Simulation summary

- gas-phase reaction Zn(OiPr)2 → ZnH(OiPr) + Me2CO: ωB97M(2)//PBE0-D3(BJ) (remark: not checked against measurements) ΔH‡ (298 K), one step 137.3 kJ mol⁻¹
- the reaction cyclo[C(CHCH)CCHCHCH]* → cyclo[C(CCH)CCHCHCH]* + H* on Rh(211): r²SCAN+rVV10//rev-vdW-DF2 (remark: not checked against measurements; the slab's lower magnetic state isn't used) ΔE of reaction with adsorbates at infinite separation -0.31 eV
- amorphous InGaZnO4 (cooled at 3 K/ps), In atom (bonded to 5 O; 3.92 Å from the defect) at an O vacancy holding one H (charge +1; as H on metal; the missing O was bonded to 2 In, 1 Ga and 1 Zn; nearest metals In at 2.1 Å, Zn at 2.2 Å, Ga at 2.2 Å, In at 2.8 Å and Ga at 3.3 Å): LAK on r²SCAN geometries (remark: such values missed their lab check, which had only other elements; a learned potential made the glass; includes a lasting rearrangement of the glass) ¹¹⁵In quadrupole coupling C_Q (eQV_zz/h) 141 MHz
- 3C-SiC, C self-interstitial, 3C polytype, charge +1, spin 1/2, about D2 symmetry, nucleus: Si with 4 C at 1.83 to 1.87 Å, 1.83 Å from the atom with the most spin, mean of 4 alike: HSE06 N↑ − N↓ in the atom's Voronoi cell 0.028 electrons, s-orbital spin population in the atom's PAW sphere 0.005 electrons, p contribution to the site's PAW-sphere spin magnetisation 0.010 electrons, atomic d spin population ρ_d (PAW sphere) 0.008 electrons